compound; symmetry; functional; bulk modulus [GPa]
Ta4WCrZr2C8; P-1, no. 2; MACE-MPA-0 (machine-learned potential); 315
Zn4S3Te; I-42m; SevenNet-l3i5 (machine-learned potential); 62
MoGeO2; R-3m, no. 166; PET-MAD-S 1.6 (machine-learned potential); 129
Al2La4O; I4/mmm, no. 139; DFT-PBEsol; 56
InFe2Co9N3; P-3m1; MACE-MPA-0 (machine-learned potential); 203
FeCoNi6; Fm-3m; EAM (force field); 172
Sn4Ir3CoMg4; I-42m, no. 121; DFT-r2SCAN; 92
L10 IrTa; -; DFT-PBEsol; 299
Pd2Au2Ag3; C2/m; PET-OMAD-S (machine-learned potential); 148
NiBaSb; P2_13, no. 198; MACE-MPA-0 (machine-learned potential); 48
Au4VHf; P4/mmm, no. 123; DFT-PBEsol; 170
BiIrTh; F-43m, no. 216; DFT-PBEsol; 122